decomposition of CH$_{2}$CCHC(CH$_{2}$)O* to CH$_{2}$C(O)CHCCH* and H* on the Sc/Si-terminated (010) surface of ScSi indexed with c < a < b
functional: RPBE//rev-vdW-DF2
energy barrier for the surface reaction from the adsorbed initial state: 1.35 eV

wurtzite GaN with Lu on 16.7% of the cation sites, (0001) film at +3% biaxial strain, one quasi-random Ga40Lu8N48 cell, single domain
functional: r²SCAN
remark: the same calculation in r2SCAN+rVV10 missed its lab check
substrate-clamped piezoelectric constant d$_{33}$,f in the out-of-plane direction: 7.51 pm/V

amorphous mixed oxide of indium, gallium and zinc in the atomic proportions 4:2:3, O atom (bonded to 2 In and 1 Ga; 2.64 Å from the defect) at interstitial H (charge +1; as a hydroxyl; nearest metals Zn at 2.4 Å, Zn at 2.5 Å, Ga at 2.6 Å, In at 2.7 Å and In at 2.8 Å)
functional: HSE06 on r2SCAN geometries
remark: such values missed their lab check; a learned potential made the glass
¹⁷O quadrupole coupling C_Q (eQV_zz/h): 5.25 MHz

gas-phase dissociative electron attachment e⁻ + Sn(tBu)(NMe2)3 → Sn(NMe2)3⁻ + tBu
functional: PBE0-D3(BJ)//ωB97X-D3(BJ)
remark: not checked against measurements
thermochemical onset at 0 K: -0.11 eV